When a perfect crystal of hcp Ru (pulled normal to (10-11) at 0 K with the lateral lattice held and no shear, in its smallest cell, which allows no slip, tension positive) is calculated with RPBE, the normal stress at 0% strain is -0.1 GPa, the normal stress at 3% strain is 14.3 GPa, the normal stress at 6% strain is 25.0 GPa, the normal stress at 9% strain is 32.6 GPa, the normal stress at 12% strain is 37.7 GPa and the normal stress at 15% strain is 40.6 GPa.
When Zr substituting for Al at the Σ5 (210)[001] symmetric tilt grain boundary in CsCl-type NiAl (one Zr atom per 0.37 nm² of boundary, pulled along its normal at 0 K with the lateral lattice held, 88-site bicrystal 5.7 Å across at its narrowest with boundaries 14 Å apart, strain counted from the clean bicrystal's length, tension positive) is calculated with r2SCAN (remark: not fully relaxed), the normal stress at 15% strain is 12.3 GPa and the normal stress at 21% strain is 12.0 GPa.